anti-K2NiF4-type Ca4Bi2O, substitutional germanium on the bismuth site, 1 of 10 replaced by DFT-r2SCAN -> lattice constant a 4.709 Å, lattice constant c 16.52 Å, mean distance from the doped site to its 9 nearest neighbours 3.184 Å, change in volume per atom -1.082 %
monoclinic ZrICl (Cm) by rVV10 -> bulk modulus 26 GPa
triclinic SrMoN3 (P1), substitutional selenium on the nitrogen site (site 4 of 6), 1 of 18 replaced by DFT-r2SCAN -> lattice constant a 3.723 Å, lattice constant b 6.308 Å, lattice constant c 6.701 Å, mean distance from the doped site to its nearest neighbour 2.535 Å, change in volume per atom 3.369 %
tetragonal Ti3B2 (P4/mbm), neutral vacancy on the boron sublattice, calculated in a cell of 30 atoms by DFT-r2SCAN -> density of states within about 0.4 eV of the Fermi level 0.981 states/eV per atom
cubic MgYIr4 (F-43m), neutral magnesium antisite on the iridium site, calculated in a cell of 24 atoms by DFT-PBEsol -> density of states within about 0.4 eV of the Fermi level 0.695 states/eV per atom
tetragonal CaLa4Te5 (I4/m), neutral carbon interstitial, calculated in a cell of 30 atoms by HSE12 -> density of states within about 0.4 eV of the Fermi level 0.358 states/eV per atom
hexagonal CaCu2Al (P63/mmc), neutral copper antisite on the aluminum site, calculated in a cell of 32 atoms by DFT-HSE06 -> density of states within about 0.4 eV of the Fermi level 0.371 states/eV per atom
orthorhombic Zr5Rh2Pt (Fmmm) by DFT-PBEsol -> density of states within about 0.4 eV of the Fermi level 1.118 states/eV per atom
orthorhombic CsAc2F7 (Cmmm), (100) face, 15.5 Å thin film by HISS+SOC -> ionization potential 9.32 eV
orthorhombic ordered W0.5Mo0.5C (Imm2), substitutional silicon on the carbon site (next to 4 Mo and 2 W), 1 of 16 replaced by DFT-PBEsol -> density of states within about 0.4 eV of the Fermi level 0.226 states/eV per atom
Ta2SnO6 (C2/m), (110) surface, 3.5 Å film by DFT-r2SCAN (remark: doubtful: the cell's symmetry or starting geometry may have kept it from a lower structure) -> surface energy 0.70 J/m²
tetragonal BeAl2Te4 (I-4), neutral vacancy on the aluminum sublattice (site 2 of 2), relative to the pure elements, supercell of 35 atoms by DFT-PBEsol -> formation energy 2.42 eV
tetragonal NbWMo2Si8 (I4/mmm), neutral vacancy on the silicon sublattice (next to 4 Mo, 1 Nb and 5 Si), calculated in a cell of 24 atoms by DFT-r2SCAN -> mean outward shift of the defect site's first shell of neighbours 0.010 Å, largest shift of a host atom 0.119 Å
cubic SnPtGe (F-43m), (110) face, 8.8 Å thin film by DFT-r2SCAN -> mean distance to the nearest neighbour 2.626 Å, distance between the film's outermost nuclei 6.941 Å, shortest distance between two atoms 2.489 Å
orthorhombic AlB2PAs2 (Imm2), (100) face, 3.5 Å thin film by WC -> ionization potential 5.59 eV
orthorhombic Zr5CN4 (Immm), neutral vacancy on the zirconium sublattice (site 1 of 3), calculated in a cell of 30 atoms by DFT-HSE06 -> density of states within about 0.4 eV of the Fermi level 0.207 states/eV per atom
trigonal Mg2Sc3Pd4 (P-3m1), (10-10) face, 7.9 Å thin film by HISS -> density of states within about 0.2 eV of the Fermi level 0.507 states/eV per atom
B2 CoAl (Pm-3m), As substituting for Al, 25% As by DFT-r2SCAN -> density of states within about 0.4 eV of the Fermi level 0.271 states/eV per atom, spin polarisation near the Fermi level 41.65 %, net spin moment of the cell 2.588 μB, largest spin moment on one atom 0.754 μB
orthorhombic V2Cr2GaSe8 (Imm2), (110) face, 10.1 Å thin film by DFT-r2SCAN -> ionization potential 5.35 eV
CaY2Te3, (010) thin film, with a thickness of about 9 Å by DFT-HSE06 -> density of states within about 0.2 eV of the Fermi level 0.354 states/eV per atom
UHg2 (P6/mmm), (11-20) surface, 12.7 Å film by DFT-HSE06 -> net magnetic moment 1.06 μB per atom
trigonal Mg2Pd3Sb (P-3m1), (10-10) face, 7.8 Å thin film by DFT-PBEsol -> surface energy 1.16 J/m²
monoclinic Ta3MoN4 (P2/m), substitutional boron on the nitrogen site (next to 1 Mo and 5 Ta), 1 of 16 replaced by DFT-r2SCAN -> lattice constant a 5.017 Å, lattice constant b 2.918 Å, lattice constant c 5.827 Å, mean distance from the doped site to its 6 nearest neighbours 2.237 Å, change in volume per atom 1.082 %
monoclinic Cu5Sb (C2/m), (010) face, 7.5 Å thin film by DFT-HSE06 (remark: doubtful) -> density of states within about 0.2 eV of the Fermi level 0.142 states/eV per atom